The (001) facet of monoclinic BaAgI$_3$ (space group C2/m) (thickness t = 20.3 Å) was studied in PBEsol, where its ionization energy equals 5.18 eV.
Within HISS, the (11-20) surface of In3AlO6 (space group P-6m2) (3.4 Å film) is found to have an ionization energy of 8.23 eV.
Within r²SCAN, the (11$\bar{2}$0) facet of rhombohedral Mg$_2$Zn$_3$S$_2$Te$_3$ (space group R3m) (thickness t = 8.4 Å) is found to have an ionization energy of 5.82 eV.
Within r²SCAN, the (100) facet of orthorhombic Ca$_2$MgPAs (space group Cmc2$_1$) (thickness t = 8.4 Å) is found to have an ionization energy of 3.84 eV.
The (100) facet of monoclinic La$_5$P$_4$Sb (space group C2/m) (thickness t = 12.4 Å) was studied in r2SCAN+SOC, where its ionization energy equals 2.77 eV.
Within LDA, neutral Zr$_{Te}$ in a sheet of ZrTeS$_4$ (36-atom supercell) is found to have an ionization energy of 6.56 eV.
The (10-10) surface of TeO3 (space group R-3c) (7.2 Å film) was studied in r²SCAN, where its ionization energy equals 8.54 eV.
The (101) facet of tetragonal silver aluminium diselenide (AgAlSe$_2$) (space group P4$_2$/m) (thickness t = 12.9 Å) was studied in r²SCAN, where its ionization energy equals 6.11 eV.
The (010) facet of triclinic PdSeI$_2$ (space group P$\bar{1}$) (thickness t = 12.7 Å) was studied in HSE06, where its ionization energy equals 6.04 eV.
The (010) facet of orthorhombic Ag$_2$S$_3$ (space group Fdd2) (thickness t = 12.3 Å) was studied in vdW-DF2, where its ionization energy equals 5.87 eV.
Within r2SCAN+SOC, the (11-20) surface of LaPdP (space group P63/mmc) (6.3 Å film) is found to have an ionization energy of 3.47 eV.
A (100) film of Ba2Cu2O3 (about 13 Å thick (on the ordered crystal's own axes)) was studied in PBEsol, where its ionization energy equals 3.44 eV.
Within PBEsol, the (11$\bar{2}$0) facet of trigonal WAlN$_2$ (space group P3m1) (thickness t = 4.5 Å) is found to have an ionization energy of 3.67 eV.
The (110) surface of Mg2CdN2 (space group I4/mmm) (4.4 Å film) was studied in HSE06, where its ionization energy equals 4.73 eV.
The (11-20) surface of Sr2AsI (space group R-3m) (18.2 Å film) was studied in LDA, where its ionization energy equals 3.76 eV.
Within rMS-RPBEl, the (100) facet of monoclinic FrAsSe$_3$ (space group P2$_1$) (thickness t = 19.8 Å) is found to have an ionization energy of 3.85 eV.